Calculated properties

Calculations on Sc4CTe2Se [P2/m] with r²SCAN yield an average Bader volume per Sc atom of 11.4 Å3, an average Bader volume per C atom of 21.1 Å3, an average Bader volume per Te atom of 35.4 Å3 and an average Bader volume per Se atom of 28.5 Å3.
With r²SCAN, we obtain for ScMoN2 [R-3m] a 400–700 nm absorption cross section per volume of a sphere in water in the small-particle limit of 19 μm²/μm³ and a 700–1350 nm absorption cross section per volume of a sphere in water in the small-particle limit of 4.2 μm²/μm³.
Calculations on Zr3Pt2Ga4 [C2/m, #12] with r²SCAN yield a calculated energy gap of 0.00 eV.
With HSE06, we obtain for CaTiS3 [P1, #1] a calculated min. direct gap of 1.82 eV and a calculated fundamental gap including spin–orbit effects of 1.74 eV.